Compound  Space group  Theory  Mean electron mass [electron masses]
Fr2GeCl4  I4/mmm  rMS-RPBEl  0.31